cubic Y2O3 (Ia-3), Ca on Y's site next to Zr on Y's site, charge -1, spin 1/2, on the Y site with 6 O at a mean 2.28 Å and the Y site with 6 O at a mean 2.28 Å, about C1 symmetry, nucleus: Y with 6 O at 2.24 to 2.37 Å, 3.81 Å from the atom with the most spin by DD-PBE0 on HSE06 geometries → N↑ − N↓ in the atom's Voronoi cell 0.112 electrons
gallium zinc oxide (amorphous, 1 Ga per 5 Zn), O atom (bonded to 4 Zn; to 5 Zn without the defect; 3.02 Å from the defect) at interstitial H (charge -1; as a hydroxyl; nearest metals Zn at 2.3 Å, Zn at 2.3 Å, Zn at 2.4 Å, Zn at 2.6 Å and Zn at 2.9 Å) by r²SCAN (remark: not checked against measurements; a learned potential made the glass; it may ionize in a larger cell; metals trap two of the electrons, and in HSE06 such forms are almost never as stable as charge +1; includes a lasting rearrangement of the glass; without the cell's charged background, about 0.2 eV higher per unit of positive charge; with the core hole its sign may differ) → O 1s BE shift (initial state only) vs. mean O BE of the defect-free film -0.28 eV, initial-state chemical shift of the O 1s XPS binding energy from the same atom's defect-free value -0.14 eV
monoclinic gallium oxide, (Zn_Ga + F_O) complex, in its lowest form at each charge by HSEsol (remark: the supercell may bias an open shell's anisotropy; not checked against measurements) → min eig(Pij), elastic dipole tensor, q = +1, EF − E_VBM = 0 (positive for expansion) 1.4 eV, middle principal elastic dipole moment at charge +1, Fermi level at VBM (sign convention: positive expands the crystal) 6.7 eV, highest principal component of the elastic dipole tensor, P_max (charge state +1, Fermi level at the valence band maximum, positive for expansion of the host) 7.2 eV
amorphous In-Ga-Zn oxide (In:Ga:Zn = 3:2:1), O atom (bonded to 3 In and 1 Ga; 3.57 Å from the defect) at an O vacancy (charge 0; the missing O was bonded to 3 In and 1 Ga; nearest metals Ga at 1.6 Å, In at 2.0 Å, In at 2.6 Å, In at 2.6 Å and In at 3.6 Å) by LAK on r²SCAN geometries (remark: such values missed their lab check; a learned potential made the glass) → nuclear quadrupole coupling constant C_Q of ¹⁷O -2.35 MHz